The (110) surface of gupeiite (Fe3Si) (7.8 Å film) was studied in GGA-PBE, where its magnetization M equals 1.44 Bohr magnetons per atom.

inverse Heusler Mn2RuSi was studied in GGA-PBEsol (remark: doubtful), where its magnetization M equals 0.50 Bohr magnetons per atom.

an Ir2Co3(001) slab (space group Immm) (12.9 Å film) was studied in BLYP, where its magnetization M equals 1.12 Bohr magnetons per atom.

A (001) surface slab of Fe2CoO3 (about 13 Å thick) was studied in LDA, where its magnetization M equals 1.80 Bohr magnetons per atom.

PtCoCu4Ni2 (space group P4/mmm) was studied in revPBE, where its magnetization M equals 0.33 Bohr magnetons per atom.

Within WC, an α-Fe(111) slab (4.0 Å film) is found to have a magnetization M of 2.51 Bohr magnetons per atom.

As measured, Co (phase not stated) has a saturation moment per atom of 1.72 μB (saturation moment). Within r²SCAN, dhcp Co is found to have a magnetization M of 1.75 Bohr magnetons per atom.

Within GGA-PBEsol, a Fe3CoNi3(100) slab (space group Imm2) (3.7 Å film) is found to have a magnetization M of 1.74 Bohr magnetons per atom.

Within GGA-PBEsol, a (0001) surface slab of Fe3Ni2 (about 8 Å thick ({111} on the underlying cubic axes), with W for the outermost Fe) is found to have a magnetization M of 0.83 Bohr magnetons per atom.

Within r²SCAN, Zr2VCoH6 (space group Amm2) is found to have a magnetization M of 0.22 Bohr magnetons per atom.

Within AM05, the (110) surface of tetrataenite (FeNi) (7.0 Å film) is found to have a magnetization M of 1.70 Bohr magnetons per atom.

Within GGA-PBE, a CdNiO2(11-20) slab (space group P3m1) (8.1 Å film) is found to have a magnetization M of 0.50 Bohr magnetons per atom.

Within LDA, the (110) surface of AlRhCo2 (space group Pmmm) (6.3 Å film) is found to have a magnetization M of 0.77 Bohr magnetons per atom.

Within GGA-PBE, Fe2Si (space group Fmmm) is found to have a magnetization M of 0.77 Bohr magnetons per atom.

Within r²SCAN, Ba2SnRuO6 (space group P4/mmm) is found to have a magnetization M of 0.20 Bohr magnetons per atom.

In experiments on Fe0.2Co0.8 (alloy), the saturation moment per atom is 1.95 μB. Within vdW-DF-cx, FeCo4 (space group Immm) is found to have a magnetization M of 1.80 Bohr magnetons per atom.